First-principles data

r²SCAN+rVV10 run on Bi2Se2S (R-3m, rhombohedral) finished: E_form = -0.45 eV per atom
r²SCAN+rVV10 run on CuSn2As3 (Cc) finished: E_form = -0.09 eV per atom